Formula & Case & Method & Remark & Result \\
\hline
amorphous 3:2:1 indium-gallium-zinc oxide & O atom (bonded to 1 In and 2 Ga; 2.58 Å from the defect) at interstitial H (charge -1; as H on metal; nearest metals In at 1.8 Å, In at 1.9 Å, Ga at 2.9 Å, Ga at 3.0 Å and Ga at 3.1 Å) & HSE06 on r2SCAN geometries & such values missed their lab check; a learned potential made the glass; usually not the lowest form at this charge; includes a lasting rearrangement of the glass & quadrupole coupling C_Q of ¹⁷O 6.32 MHz \\
V_N–H pair near the Si₃N₄/GaN heterointerface on the polar faces & a-Si₃N₄/GaN(0001) Ga-face, interface 1, 1.5 Å into the a-Si₃N₄ & DFT-HSE06 & one site in one model; shallow levels aren't counted; the passivant doesn't stay bonded at the defect; the defect moves or rebonds away from this site & stable charge with the Fermi level at the VBM of GaN 2 e; stable charge with the Fermi level at the CBM of GaN 0.00 e \\